Compound	Symmetry	Case	Functional	Remark	Surface formation energy [J/m2]
RbAlS2	Ama2	(110) surface, 13.1 Å film	LDA	doubtful: it includes the strain energy of another functional's geometry	0.61
WB4	P63/mmc	(10-10) surface, 7.6 Å film	r²SCAN+SOC	doubtful: it includes the strain energy of another functional's geometry	2.95
InAl5	P4/mmm	(110) surface, 4.2 Å film	HSE03	doubtful: it includes the strain energy of another functional's geometry	0.82
CuAg8	P-1, triclinic	(1 0 0) face, 9.4 Å film	EAM (force field)	-	1.07